{"compound": "FrSeO2Cl", "space_group": "P21/m", "method": "r2SCAN+rVV10", "electron effective mass [electron masses]": 0.67}
{"compound": "orthorhombic cobalt(III) phosphate", "space_group": "Pna21", "method": "r2SCAN+U", "electron effective mass [electron masses]": 15.00}
{"compound": "MgGaAlS4", "space_group": "Imma", "method": "DFT-r2SCAN", "electron effective mass [electron masses]": 0.20}
{"compound": "monoclinic Ba2Bi2O2S3", "space_group": "C2/m", "method": "r2SCAN+rVV10", "electron effective mass [electron masses]": 0.47}
{"compound": "KCaPrBr6", "space_group": "P-31c", "method": "r2SCAN+rVV10", "electron effective mass [electron masses]": 4.50}
{"compound": "BaAgAuSe2", "space_group": "Cmme", "method": "r2SCAN+rVV10", "electron effective mass [electron masses]": 0.36}
{"compound": "orthorhombic MgCrSi2O6", "space_group": "Pbca", "method": "r2SCAN+U", "electron effective mass [electron masses]": 19.00}
{"compound": "tetragonal Cs2MgI2Br2", "space_group": "I4/mmm", "method": "r2SCAN+rVV10", "electron effective mass [electron masses]": 0.55}